Calculated properties

r2SCAN predicts that tetragonal Cr₆PdGa₄ (P4/mmm) has a highest zone-centre vibrational wavenumber excluding the longitudinal-optical (LO) shift of 272 cm-1.